Computed values

[HSE06 + one-dimensional multiphonon theory] monoclinic Ga2O3, Ag_Ga center, on the Ga site with 6 O neighbours at a mean 2.00 Å, net spin 2 μB at charge 0 and 1 μB at charge -1 (remark: the host also self-traps holes; other routes probably dominate; such values missed their lab check badly, and real capture can be far faster): direct non-radiative multiphonon capture cross-section for holes at room temperature, defect initially in charge state -1 = 1.7e-18 cm², direct non-radiative multiphonon capture cross-section for holes at 150 K, defect initially in charge state -1 = 6.6e-19 cm², direct non-radiative multiphonon capture cross-section for holes at 450 K, defect initially in charge state -1 = 6.3e-18 cm², hole capture coefficient Cp at room temperature by direct multiphonon capture, initial charge state -1 = 1e-11 cm³/s, Ea of the hole-capture cross-section σp(T) around 300 K (initial charge state q = -1) = 0.07 eV
[rev-vdW-DF2] aniline adsorbed on Mo(110), with half a layer of O in threefold hollows (2×1), coverage 0.89 per nm², intact: shortest bond from adsorbate N to surface Mo = 2.39 Å
[scalar-relativistic ωB97M-V] isolated Cr⁰–Ga⁰ atom pair, lowest electronic state found, relative to the separate atoms (remark: not checked against measurements): interatomic potential at 0.25 Å = 7993.4 eV, interatomic potential at 0.3 Å = 5181.8 eV, interatomic potential at 0.35 Å = 3552.8 eV, interatomic potential at 0.4 Å = 2504.1 eV, interatomic potential at 0.45 Å = 1728.5 eV, interatomic potential at 0.5 Å = 1218.5 eV
[rev-vdW-DF2] the reaction CH2OH* → CH2* + OH* on Si-terminated C49-TiSi2(021) (axes a < c < b) (remark: this method missed its lab check; the surface itself rearranges): activation barrier relative to the adsorbed reactant = 0.95 eV
[HSE06 ΔSCF] a-HfO2 on a-InGaZnO4, added Al atom (bonded to 4 O at 1.74 to 1.82 Å; 6.4 Å into the amorphous InGaZnO4 from the interface) at Al on Ga's site with added H (charge +1; 6.1 Å into the amorphous InGaZnO4 from the interface) in a stack (remark: atoms' shifts narrowly missed their lab check; one small model of the interface): Al 2p binding energy relative to the valence band maximum of amorphous InGaZnO4, calibrated to one measured peak = 72.16 eV
[LAK] MgPt5P (space group P4/mmm, No. 123), r2SCAN structure: ballistic-limit conductance per cross-sectional area, current crossing the (001) plane = 0.472 ×10¹⁵ S/m², ballistic-limit conductance per cross-sectional area, current crossing the (100) plane = 0.481 ×10¹⁵ S/m², ballistic-limit conductance per cross-sectional area, current crossing the (110) plane = 0.487 ×10¹⁵ S/m², ballistic-limit conductance per cross-sectional area, current crossing the (101) plane = 0.491 ×10¹⁵ S/m², ballistic-limit conductance per cross-sectional area, current crossing the (111) plane = 0.494 ×10¹⁵ S/m²
[r²SCAN] amorphous InGaZnO4 generated with a cooling rate of 3 K/ps, In atom (bonded to 5 O; 3.74 Å from the defect) at an O vacancy holding one H (charge +1; as H on metal; the missing O was bonded to 3 Ga; nearest metals Ga at 1.6 Å, Ga at 2.1 Å, Ga at 2.7 Å, Ga at 2.8 Å and In at 3.3 Å) (remark: not checked against measurements; a learned potential made the glass; includes a lasting rearrangement of the glass; without the cell's charged background, about 0.2 eV higher per unit of positive charge; with the core hole its sign may differ): In 1s binding energy shift in the initial-state approximation, relative to the In mean in the pristine film = 0.22 eV, initial-state In 1s core-level binding energy shift relative to the same atom in the defect-free structure = -0.28 eV
[rev-vdW-DF2] the reaction CCCCC* → CCCC* + C* on Al/Co-terminated CoAl(110) (remark: this method missed its lab check): activation barrier relative to the adsorbed reactant = 1.44 eV
[RPBE-D3//r²SCAN+rVV10] HCl on hydroxylated wz-ZnO(10-10) (3.0 terminal OH, 3.0 bridging OH, 3.0 H2O per nm²), coverage 0.75 per nm², reacted: split into Cl (unbound) and H (on O), 1 Cl-H bond opened (remark: not checked against measurements; other products may be lower): reactive adsorption energy from the gas (negative if exothermic) = -1.07 eV
[r²SCAN-D4//ωB97X-D3(BJ)] reaction SiH3F(g) + e⁻ → SiH3⁻(g) + F(g) (remark: not checked against measurements): thermodynamic threshold energy at 0 K = 4.98 eV
[r²SCAN+rVV10] Yb-doped wurtzite AlN with Yb on 16.7% of cation sites, stress-free, one quasi-random Al40Yb8N48 cell, single domain (remark: not checked against measurements): stiffness tensor element c11 = 330 GPa, stiffness tensor element c12 = 142 GPa, stiffness tensor element c13 = 122 GPa, stiffness tensor element c33 = 289 GPa, stiffness tensor element c44 = 102 GPa
[r²SCAN] Al/Sc-terminated L12 Al3Sc(100) with a flat, clean surface, primitive surface cell (remark: not checked against measurements): R_inter (fraction of electrons reflected into another band) = 0.01
[HSE06] bixbyite In2O3 (space group Ia-3, No. 206), N_i center, charge 0, spin 1/2, about C1 symmetry, nucleus: In with 5 O at 2.12 to 2.24 Å and 1 N at 2.16 Å, 2.16 Å from the atom with the most spin: indium-115 quadrupole coupling constant eQV_zz/h = -203 MHz, η = 0.79, Voronoi atomic spin population ρ = 0.005 electrons, s-projected spin magnetization within the atom's PAW sphere = -0.002 electrons, p contribution to the site's PAW-sphere spin magnetisation = 0.002 electrons, integrated d spin density inside the atomic PAW sphere = 0.003 electrons
[ωB97M-V/SMD//B3LYP-D4] reaction of SiF3(OGe(OH)3) with HF in water to yield SiF4 and Ge(OH)4, undissociated molecules at 1 mol/L in pure water, no explicit solvent (remark: checked against only a few measurements; the continuum hydrates HF too weakly): change in Gibbs energy on reaction at 25 °C = -15.2 kJ mol⁻¹, ΔE_elec of reaction = -7.1 kJ mol⁻¹
[RPBE//r²SCAN+rVV10] hydroxylated monoclinic HfO2(-111), with 2.3 terminal OH and 2.3 bridging OH per nm², reaction O-Hf(NEtMe)3* + O3 → O-Hf(NEtMe)2(NMeCHMe-OOOH)* (oxidant's insertion; following O-H* + Hf(NEtMe)4 → O-Hf(NEtMe)3* + HNEtMe; the grafted Hf is bonded to two O of the surface), 1.31 nm² cell (remark: not checked against measurements): reaction energy relative to the separated reactants = -1.47 eV, reaction energy at the most stable site found, from separated reactants to product = -1.61 eV
[transition-state theory on rev-vdW-DF2//r²SCAN+rVV10] pristine Cu(111), (cyclopentadienyl)tris(dimethylamido)hafnium adsorbed on a full inhibitor layer of CF3COOH (bound by CF3COOH → C2O2F3* + ½ H2; 6.1 per nm²), less one molecule per cell,, 1.48 nm² cell, gas at 10 Pa (remark: not checked against measurements; the adsorbed precursor is ionized, so this holds only at about one per cell; with estimated vibrations): log10 of the equilibrium fractional coverage by the intact molecule at 250 °C, ignoring reactions = -7.0
[r²SCAN+rVV10] GaN(0001) with 1.9 × 10¹⁴ HCl/cm² adsorbed on an initial termination of 75% Ga–OH and 25% Ga–H2O, 1.05 nm² cell (remark: a rebuilt layer, which a real surface needn't reach; the polar slab has an unscreened field; the starting surface has a lower form): no. of broken back bonds (whole cell) = 3
[HSE06] an adatom of In on free-standing monolayer phosphorene (remark: such sites, shapes and spins missed their lab check): net magnetic moment from spin at q = +1 = 0.0 Bohr magnetons, d(In–P) to the nearest neighbour at q = +1 = 2.92 Å, out-of-plane height of In above the monolayer's outer atomic plane in the +1 charge state = 2.20 Å, Bader charge of In for the defect in charge state +1 = 0.65 e, net magnetic moment from spin at q = 0 = 1 Bohr magnetons, d(In–P) to the nearest neighbour at q = 0 = 2.89 Å
[r²SCAN] Cl interstitial in 2:2:1 (In:Ga:Zn) amorphous In-Ga-Zn oxide, at a site where it rests at charge -1 as a chloride ion, with Cl bonded to In at 2.60 Å, In at 2.61 Å, In at 2.65 Å, In at 2.86 Å, Fermi level at the conduction band minimum, against ½Cl2 (remark: a learned potential made the glass; not checked against measurements; one site in one model): ΔEf (charge -1) = -0.82 eV
[LC-ωPBE-D3(BJ)/SMD//B3LYP-D4] the aqueous cleavage of the Si-O bond of Si(OSiH3)F2-OSiH3 (a cluster model of SiO2) by H3PO4, 3 further explicit waters, etchant at 1 mol/L, associative path (remark: this method missed its lab check; the change with temperature is unreliable): log10 of the reaction rate per bond in 1/s from the Eyring equation at 80 °C with 1 M etchant = 2.0, log10 of the reaction rate per bond in 1/s from the Eyring equation at 160 °C with 1 M etchant = 2.0
[LAK on r²SCAN geometries] a-In–Ga–Zn–O with cation ratio In:Ga:Zn = 4:1:1, O atom (bonded to 4 In; 3.24 Å from the defect) at an O vacancy (charge 0; the missing O was bonded to 3 In; nearest metals In at 1.5 Å, In at 1.9 Å, In at 2.9 Å, In at 3.5 Å and In at 3.7 Å) (remark: such values missed their lab check; a learned potential made the glass; the structure isn't a minimum in HSE06): ¹⁷O C_Q = -2.68 MHz
[PBEsol on rescaled r²SCAN geometries] Ir (space group Fm-3m), Ti-C pair (Ti on Ir's site and interstitial C), 108-site supercell, 2.14 Å apart, sharing 4 host neighbours, C beside 5 Ir (remark: not checked against measurements; the interaction reaches far, so further shells and periodic images may matter): binding energy (positive for attraction) = 0.310 eV
[ωB97M-V//ωB97X-D3(BJ)] gas-phase dissociative electron attachment e⁻ + Hmmp → (CH3)2COH⁻ + CH2OMe, parent molecule: 1-methoxy-2-methyl-2-propanol (remark: not checked against measurements): thermodynamic threshold energy at 0 K = 3.62 eV
[rev-vdW-DF2] single Si_Al defect in the first atomic layer of RhAl(110) (Al/Rh termination): Si z-coordinate relative to the top atoms of the clean slab (positive towards vacuum) = -0.09 Å, off-site displacement of Si = 0.09 Å, Si–Rh nearest-neighbour distance = 2.52 Å, Si–Al nearest-neighbour distance = 3.00 Å, Bader effective charge of Si = 0.45 e, maximum host-atom displacement = 0.07 Å